{"compound": "beta-uranyl sulfate", "method": "r²SCAN shifted to the HSE06 gap+SOC", "refractive index n (λ → ∞)": 1.75, "ε∞": 3.08, "589 nm refractive index": 1.79, "static electronic birefringence": 0.073, "Δn at 589 nm": 0.058, "Abbe number (νd)": 25}
{"compound": "Rb2TeS", "space_group": "Pnma", "method": "r²SCAN+rVV10 shifted to the HSE06 gap", "refractive index n (λ → ∞)": 2.16, "ε∞": 4.67, "589 nm refractive index": 2.34, "static electronic birefringence": 0.493, "Δn at 589 nm": 0.704, "direct-transition absorption onset at α = 1 × 10⁴ cm⁻¹ [eV]": 2.99}
{"compound": "CuGdBaTe2Se", "space_group": "#63", "method": "r²SCAN+rVV10 shifted to the HSE06 gap", "refractive index n (λ → ∞)": 2.80, "ε∞": 7.85, "589 nm refractive index": 3.17, "static electronic birefringence": 0.068, "Δn at 589 nm": 0.030, "direct-transition absorption onset at α = 1 × 10⁴ cm⁻¹ [eV]": 1.74}
{"compound": "CaSrO2", "space_group": "#141", "method": "r²SCAN shifted to the HSE06 gap", "refractive index n (λ → ∞)": 1.82, "ε∞": 3.32, "589 nm refractive index": 1.85, "static electronic birefringence": 0.001, "Δn at 589 nm": 0.001, "Abbe number (νd)": 39}
{"compound": "Zn2MnP2O8", "space_group": "#14", "method": "r²SCAN+U shifted to the HSE06 gap", "refractive index n (λ → ∞)": 1.64, "ε∞": 2.70, "589 nm refractive index": 1.66, "static electronic birefringence": 0.035, "Δn at 589 nm": 0.037, "Abbe number (νd)": 64}
{"compound": "ilmenite cadmium titanate", "method": "r²SCAN shifted to the HSE06 gap", "refractive index n (λ → ∞)": 2.18, "ε∞": 4.74, "589 nm refractive index": 2.24, "static electronic birefringence": 0.101, "Δn at 589 nm": 0.108, "Abbe number (νd)": 25}
{"compound": "NaBaIrF6", "space_group": "P312", "method": "r²SCAN shifted to the HSE06 gap", "refractive index n (λ → ∞)": 1.51, "ε∞": 2.27, "589 nm refractive index": 1.52, "static electronic birefringence": 0.005, "Δn at 589 nm": 0.005, "Abbe number (νd)": 69}
{"compound": "BaC2O4·2H2O", "space_group": "#14", "method": "r²SCAN+rVV10 shifted to the HSE06 gap", "refractive index n (λ → ∞)": 1.62, "ε∞": 2.62, "589 nm refractive index": 1.64, "static electronic birefringence": 0.203, "Δn at 589 nm": 0.216, "Abbe number (νd)": 56}
{"compound": "Ga4ZnCdS8", "space_group": "#81", "method": "r²SCAN shifted to the HSE06 gap", "refractive index n (λ → ∞)": 2.32, "ε∞": 5.39, "589 nm refractive index": 2.43, "static electronic birefringence": 0.001, "Δn at 589 nm": 0.002, "Abbe number (νd)": 17}
{"compound": "MnTl2Cl5", "space_group": "#8", "method": "r²SCAN+U+rVV10 shifted to the HSE06 gap", "refractive index n (λ → ∞)": 2.05, "ε∞": 4.19, "589 nm refractive index": 2.37, "static electronic birefringence": 0.187, "Δn at 589 nm": 0.421, "direct-transition absorption onset at α = 1 × 10⁴ cm⁻¹ [eV]": 2.25}
{"compound": "UTeI", "space_group": "#59", "method": "r²SCAN+rVV10 shifted to the HSE06 gap", "refractive index n (λ → ∞)": 2.55, "ε∞": 6.52, "589 nm refractive index": 2.19, "static electronic birefringence": 0.275, "Δn at 589 nm": 0.467, "direct-transition absorption onset at α = 1 × 10⁴ cm⁻¹ [eV]": 1.49}
{"compound": "CuLaSrS3", "space_group": "#63", "method": "r²SCAN shifted to the HSE06 gap", "refractive index n (λ → ∞)": 2.39, "ε∞": 5.72, "589 nm refractive index": 2.54, "static electronic birefringence": 0.096, "Δn at 589 nm": 0.105, "direct-transition absorption onset at α = 1 × 10⁴ cm⁻¹ [eV]": 2.81}
{"compound": "HfLiF5", "space_group": "#15", "method": "r²SCAN shifted to the HSE06 gap", "refractive index n (λ → ∞)": 1.42, "ε∞": 2.02, "589 nm refractive index": 1.43, "static electronic birefringence": 0.035, "Δn at 589 nm": 0.037, "Abbe number (νd)": 89}
{"compound": "Zr2HfN4", "space_group": "#63", "method": "r²SCAN shifted to the HSE06 gap", "refractive index n (λ → ∞)": 3.16, "ε∞": 9.96, "589 nm refractive index": 3.33, "static electronic birefringence": 0.398, "Δn at 589 nm": 0.523, "direct-transition absorption onset at α = 1 × 10⁴ cm⁻¹ [eV]": 1.52}
{"compound": "MgTlNaCl6", "space_group": "#163", "method": "r²SCAN+rVV10 shifted to the HSE06 gap", "refractive index n (λ → ∞)": 1.82, "ε∞": 3.33, "589 nm refractive index": 1.88, "static electronic birefringence": 0.041, "Δn at 589 nm": 0.049, "Abbe number (νd)": 21}
{"compound": "RbAsP2O8", "space_group": "#147", "method": "r²SCAN shifted to the HSE06 gap", "refractive index n (λ → ∞)": 1.63, "ε∞": 2.66, "589 nm refractive index": 1.65, "static electronic birefringence": 0.042, "Δn at 589 nm": 0.047, "Abbe number (νd)": 57}
{"compound": "AgLi2SbS4", "space_group": "#82", "method": "r²SCAN shifted to the HSE06 gap", "refractive index n (λ → ∞)": 2.27, "ε∞": 5.16, "589 nm refractive index": 2.45, "static electronic birefringence": 0.079, "Δn at 589 nm": 0.124, "direct-transition absorption onset at α = 1 × 10⁴ cm⁻¹ [eV]": 2.51}
{"compound": "AlPSe4", "space_group": "#16", "method": "r²SCAN+rVV10 shifted to the HSE06 gap", "refractive index n (λ → ∞)": 2.31, "ε∞": 5.35, "589 nm refractive index": 2.45, "static electronic birefringence": 0.124, "Δn at 589 nm": 0.124, "direct-transition absorption onset at α = 1 × 10⁴ cm⁻¹ [eV]": 2.74}
{"compound": "vanadium dioxide", "space_group": "#87", "method": "r²SCAN+U shifted to the HSE06 gap", "refractive index n (λ → ∞)": 2.30, "ε∞": 5.31, "589 nm refractive index": 2.46, "static electronic birefringence": 0.023, "Δn at 589 nm": 0.031, "direct-transition absorption onset at α = 1 × 10⁴ cm⁻¹ [eV]": 2.61, "measured": "VO2 (P21/c): refractive index 2.76 (at 3400 nm), electronic permittivity 9.7"}
{"compound": "Y2O(CN2)2", "space_group": "C2/c", "method": "r²SCAN shifted to the HSE06 gap", "refractive index n (λ → ∞)": 2.08, "ε∞": 4.33, "589 nm refractive index": 2.13, "static electronic birefringence": 0.392, "Δn at 589 nm": 0.428, "Abbe number (νd)": 32}
{"compound": "Ti3SrRa2O9", "space_group": "#35", "method": "r²SCAN shifted to the HSE06 gap", "refractive index n (λ → ∞)": 2.20, "ε∞": 4.85, "589 nm refractive index": 2.28, "static electronic birefringence": 0.062, "Δn at 589 nm": 0.087, "Abbe number (νd)": 21}
{"compound": "VY2CaO6", "space_group": "#1", "method": "r²SCAN+U shifted to the HSE06 gap", "refractive index n (λ → ∞)": 1.99, "ε∞": 3.96, "589 nm refractive index": 2.04, "static electronic birefringence": 0.101, "Δn at 589 nm": 0.111, "Abbe number (νd)": 28}
{"compound": "FrKAu2", "space_group": "Amm2", "method": "r²SCAN shifted to the HSE06 gap", "refractive index n (λ → ∞)": 3.60, "ε∞": 12.9, "589 nm refractive index": 2.64, "static electronic birefringence": 1.178, "Δn at 589 nm": 0.378, "direct-transition absorption onset at α = 1 × 10⁴ cm⁻¹ [eV]": 0.31}
{"compound": "LaBa2AsO6", "space_group": "#225", "method": "r²SCAN shifted to the HSE06 gap", "refractive index n (λ → ∞)": 1.97, "ε∞": 3.90, "589 nm refractive index": 2.01, "Abbe number (νd)": 45, "direct-transition absorption onset at α = 1 × 10⁴ cm⁻¹ [eV]": 6.26, "computed excess of the optical onset over the energy gap [eV]": 0.61}
{"compound": "Na2TlUCl6", "space_group": "R3", "method": "r²SCAN+U shifted to the HSE06 gap", "refractive index n (λ → ∞)": 1.75, "ε∞": 3.08, "589 nm refractive index": 1.80, "static electronic birefringence": 0.011, "Δn at 589 nm": 0.011, "Abbe number (νd)": 20}
{"compound": "BaSnOS", "space_group": "Pbcm", "method": "r²SCAN+rVV10 shifted to the HSE06 gap", "refractive index n (λ → ∞)": 2.27, "ε∞": 5.15, "589 nm refractive index": 2.41, "static electronic birefringence": 0.102, "Δn at 589 nm": 0.148, "Abbe number (νd)": 11}
{"compound": "PmHoO2Te", "space_group": "P21/m", "method": "r²SCAN shifted to the HSE06 gap", "refractive index n (λ → ∞)": 2.37, "ε∞": 5.61, "589 nm refractive index": 2.50, "static electronic birefringence": 0.131, "Δn at 589 nm": 0.178, "direct-transition absorption onset at α = 1 × 10⁴ cm⁻¹ [eV]": 3.22}
{"compound": "CsK2I3", "space_group": "Immm", "method": "r²SCAN+rVV10 shifted to the HSE06 gap", "refractive index n (λ → ∞)": 1.71, "ε∞": 2.94, "589 nm refractive index": 1.75, "static electronic birefringence": 0.004, "Δn at 589 nm": 0.004, "Abbe number (νd)": 27}
{"compound": "PuMgK2O6", "space_group": "#225", "method": "r²SCAN shifted to the HSE06 gap", "refractive index n (λ → ∞)": 2.17, "ε∞": 4.73, "589 nm refractive index": 2.36, "direct-transition absorption onset at α = 1 × 10⁴ cm⁻¹ [eV]": 2.21, "computed excess of the optical onset over the energy gap [eV]": 0.00, "direct-transition absorption onset at α = 10 × 10⁴ cm⁻¹ [eV]": 3.24}
{"compound": "OsGd2LiO6", "space_group": "#14", "method": "r²SCAN shifted to the HSE06 gap", "refractive index n (λ → ∞)": 2.23, "ε∞": 4.99, "589 nm refractive index": 2.35, "static electronic birefringence": 0.091, "Δn at 589 nm": 0.139, "direct-transition absorption onset at α = 1 × 10⁴ cm⁻¹ [eV]": 2.67}
{"compound": "Pb2AsF10H", "space_group": "#2", "method": "r²SCAN+rVV10 shifted to the HSE06 gap", "refractive index n (λ → ∞)": 1.64, "ε∞": 2.68, "589 nm refractive index": 1.65, "static electronic birefringence": 0.036, "Δn at 589 nm": 0.037, "Abbe number (νd)": 51}
{"compound": "HfSe2Cl12", "space_group": "#43", "method": "r²SCAN+rVV10 shifted to the HSE06 gap", "refractive index n (λ → ∞)": 2.08, "ε∞": 4.31, "589 nm refractive index": 2.17, "static electronic birefringence": 0.037, "Δn at 589 nm": 0.039, "Abbe number (νd)": 15}